Formula  System  Theory  Remark  Integral adsorption energy per O atom relative to gaseous H2O − H2, negative if exothermic [eV]
atomic O overlayer on Ru(10-11)  O areal density 10.6 atoms nm⁻²  r2SCAN+rVV10 on rescaled rev-vdW-DF2 geometries  the same calculation in rev-vdW-DF2 missed its lab check on pure metals  -0.22